Calculated properties

thermal ALD of HfSi on Si-terminated HfSi(210) (axes b < c < a) from Hf(CH3O)(MeCp)2(CH3), then SiHCl3, then H2, doses: 10 Pa for 2 s then 100 Pa for 10 s then 100 Pa for 10 s, with 5 s purges by a mean-field microkinetic model on optB88-vdW//rev-vdW-DF2 (worse than guessing on published processes) (remark: this model missed its lab check; the model has no sink for the precursor's carbon, so any that stays limits growth; some by-products' volatility is assumed; no growth of HfSi, with solid HfC favoured; that may be false, as this functional puts deposition too far uphill) -> net Hf growth per cycle (200 °C) 0.00 atoms/nm², net Si growth per cycle (200 °C) 0.00 atoms/nm², net Hf growth per cycle (300 °C) 0.00 atoms/nm², net Si growth per cycle (300 °C) 0.00 atoms/nm²